Simulation summary

Formula & Symmetry & Method & Remark & Result \\
\hline
MgCdVO4 & Cm & HSE12 & doubtful & directional harmonic mean hole mass ⟨1/mh*⟩⁻¹ 2.196 m_0 \\
Cs2 F4 Rb1 Tl1 & P2/m & vdW-DF2 & doubtful & directional harmonic mean hole mass ⟨1/mh*⟩⁻¹ 1.705 m_0 \\
Hg1 Pb2 Se6 Sn3 & C2/m & BLYP & - & directional harmonic mean hole mass ⟨1/mh*⟩⁻¹ 0.383 m_0 \\
O3 Pt1 Sr1 & Cmcm & PBEsol & doubtful & directional harmonic mean hole mass ⟨1/mh*⟩⁻¹ 1.753 m_0 \\
Mg1 Na2 Sn1 Te4 & I-4 & PBEsol & - & directional harmonic mean hole mass ⟨1/mh*⟩⁻¹ 0.467 m_0; second-order elastic constant C11 37.70 GPa; second-order elastic constant C12 19.40 GPa; second-order elastic constant C13 16.97 GPa; second-order elastic constant C33 12.16 GPa \\
I4 In1 Na2 Tl1 & P2/m & PBEsol & - & directional harmonic mean hole mass ⟨1/mh*⟩⁻¹ 0.658 m_0; shear modulus (VRH average) 7.33 GPa; VRH-averaged elastic modulus E 19.29 GPa; Poisson's ratio (Voigt–Reuss–Hill average) 0.315; polycrystalline longitudinal sound velocity 2.346 km s⁻¹ \\
K1 Lu2 Nb1 O6 & R3 & HSE06 & doubtful & directional harmonic mean hole mass ⟨1/mh*⟩⁻¹ 2.743 m_0 \\
Cd1 Hg2 Mg1 Te4 & I-42m & PBEsol & doubtful: the gap is so narrow that the bands may be inverted & directional harmonic mean hole mass ⟨1/mh*⟩⁻¹ 0.080 m_0 \\